* 3C-SiC (F-43m) with Ti on 6.25% of the C sites (3.0×10²¹ cm⁻³), periodic array of neutral dopants, at the undoped r2SCAN lattice, site symmetry 3m: r²SCAN (remark: not checked against measurements) linear lattice strain per unit dopant concentration 4.48 Å^3, calculated lattice-strain component of ΔEg upon doping 0.026 eV